Task: estimate the HSE06+D3(BJ) result for Sb3PS2Se4 (space group Cm, No. 8) (remark: doubtful: the cell and its end members may not have kept one structure).
Answer: P2SSe2–Sb2SSe2 mixing energy (C2/m endmembers as reference) 23.37 meV per atom